First-principles data

crystal  space group  functional  remark  total magnetic moment per atom [Bohr magnetons per atom]
AgTiVO₅  C2/m, monoclinic  r2SCAN  -  0.00
MoPO₄  P1̄, triclinic  r2SCAN+U  -  0.00
Ba₂ZrPoO₆  Fm3̄m, cubic  r2SCAN  -  0.00
Ti₄MoNi₃  Im3̄m, cubic  r2SCAN  the magnetic order is undecided  0.17
Ti₄ON₄  Cm, monoclinic  r2SCAN  -  0.00
LiCr₃N₄  P6₃/mmc, hexagonal  r2SCAN  -  0.00
ZnAl2Te4  P2  r2SCAN+rVV10  -  0.00
AsF₅  I4/m, tetragonal  r2SCAN+rVV10  -  0.00
ScO  Fm-3m  r2SCAN  -  0.00
VPt2Al3  P21/m  r2SCAN  -  0.00
Bi₂Zn₂Mn₃In₄Te₇Se  Pmm2, orthorhombic  r2SCAN+rVV10  the magnetic order is undecided  0.00
Pt₂GaSe₅F  Cm, monoclinic  r2SCAN+rVV10  -  0.00
Ni₃SiH  Pm3̄m, cubic  r2SCAN  -  0.00
MoCo  P4/mmm  r2SCAN  -  0.00
GeMoO₅  P4/nmm, tetragonal  r2SCAN+rVV10  -  0.00
Ga4Ge3  Pm  r2SCAN  -  0.00